Computed values

Formula, Space group, Case, Functional, Result, measured
CrCl3, -, "sheet, +3% biaxial strain in its plane", MS2, maximum local spin moment 2.708 μ_B, -
fcc Ti, -, -, GGA-PBEsol, elastic-constant Debye temperature TD 369.4 K, Ti (P63/mmc): Debye temperature 430 K (approximate)
Janus SnSSe, -, -, PBE+D3(BJ), a-axis lattice constant 3.753 angstrom; lattice constant c 5.911 angstrom; ρ_calc 5.290 g/cc; average nearest-neighbor distance ⟨dNN⟩ 2.643 angstrom; d_min(Sn–first shell) 2.615 angstrom; maximum first-shell bond length around tin 2.700 angstrom, -
ordered Ge0.625Si0.375, #156, +0.8% uniaxial strain along [1-100], GGA-PBEsol, a-axis lattice constant 3.965 angstrom; lattice constant c 25.85 angstrom; ρ_calc 4.244 g/cc; average nearest-neighbor distance ⟨dNN⟩ 2.409 angstrom; d_min(Ge–first shell) 2.395 angstrom; maximum first-shell bond length around germanium 2.474 angstrom, -